DFT results

We ran LAK on r²SCAN geometries on a Zn atom (bonded to 3 O; to 4 O without the defect; 1.99 Å from the defect) at an O vacancy (charge 0; the missing O was bonded to 2 Ga and 1 Zn; nearest metals Ga at 1.6 Å, Ga at 1.6 Å, Zn at 2.0 Å, Zn at 3.8 Å and In at 3.8 Å) in amorphous InGaZnO4 (remark: such values missed their lab check; a learned potential made the glass) and found that its ⁶⁷Zn quadrupolar coupling constant C_Q is -36.9 MHz.